DFT results

Compound & Space group & Theory & Remark & Net magnetic moment [μB/atom] \\
\hline
Sc2Hf3N4 & Immm & r2SCAN & - & 0.00 \\
AlAgTe2 & P-4m2, #115 & r2SCAN & - & 0.00 \\
Ti8C2N & C2/m & r2SCAN & - & 0.00 \\
zinc-blende HgSe & F-43m & r2SCAN+rVV10 & - & 0.00 \\
Al3Ca3SbSi2O14 & P321, #150 & HSE06 & - & 0.00 \\
Y11Al20WO48 & F222 & r2SCAN & the magnetic order is undecided & 0.01 \\
BaLa2BeO5 & P21/c & r2SCAN & - & 0.00 \\
TiCu2Se3 & C2/m, #12 & r2SCAN & - & 0.00 \\
ZnCaO2 & P4/mmm, #123 & r2SCAN & - & 0.00 \\
Ge2SiO6 & P42/mnm, #136 & HSE06 & - & 0.00 \\
MgN2O6 & Pa-3, #205 & r2SCAN & - & 0.00 \\
Nd5Ge3C & C2/m, #12 & r2SCAN & 4f moments left out; the magnetic order is undecided & 0.04 \\
MoGa2O6 & P42/mnm, #136 & r2SCAN+rVV10 & - & 0.00 \\
BeIr & Pm-3m, #221 & r2SCAN & - & 0.00 \\
WPt15Se16 & Fmm2, #42 & r2SCAN & - & 0.00 \\
Mo8Eu4SrCs3O32 & F222, #22 & r2SCAN & the magnetic order is undecided & 0.52 \\
Fe9Nb2Zr & R-3m, #166 & r2SCAN & - & 1.55 \\
kotulskite (PdTe) & P63/mmc & revTPSS & - & 0.00 \\
Tl2SnCl6 & Fm-3m & r2SCAN+rVV10 & - & 0.00 \\
PbAg2Se2 & P-3m1, #164 & rev-vdW-DF2 & - & 0.00 \\
OsMo2Ta3 & P-3m1, #164 & r2SCAN & - & 0.00 \\
LaAsOS2 & P21/c, #14 & rev-vdW-DF2 & - & 0.00 \\
HfK4Se4 & P42/nmc, #137 & r2SCAN+rVV10 & - & 0.00 \\
Lu15LaO16Se8 & Cm, #8 & r2SCANh & - & 0.00 \\